DFT results

La2O12Te3 (C2/c)
functional: r2SCAN
density: 6.06 g/cm³
cohesive energy: 4.74 eV/atom

Sr3IrO6 (R-3c)
functional: r2SCAN
lowest optical vibration at Γ: 85 cm⁻¹
highest vibration at Γ, without the longitudinal shift: 704 cm⁻¹